Computed values

AlSiGe2C3N (space group Pm) was studied in DFT-HSE06, where its computed minimum direct energy gap equals 4.046 eV and its hole effective mass m_h* harmonically averaged over directions equals 0.536 m_e.
Pd3RuGe4 (space group #6) was studied in DFT (LDA), where its average DOS within approximately ±0.2 eV of the Fermi level equals 0.372 states/eV per atom.